Calculations on Sr₂CP₂BrI (Cm) with PBEsol yield a bulk modulus of 25 GPa.